First-principles data

Crystal; Space group; Case; Method; Density [g/cm³]; Mean distance to the nearest neighbour [Å]; Lattice constant a [Å]; Lattice constant b [Å]; Lattice constant c [Å]; Mean distance from Sn to its 4 nearest neighbours [Å]
RhSnPb; Pba2, #32; superlattice with 2/2 periodicity; r²SCAN; 10.84; 2.784; 6.453; 6.461; 12.60; 2.783